| Compound | Symmetry | Theory | Remark | Formation energy [eV per atom] |
|---|---|---|---|---|
| Ga5Al3AsSb7 | Pmm2 | HSE06 | doubtful: it includes the strain energy of another functional's geometry | -0.28 |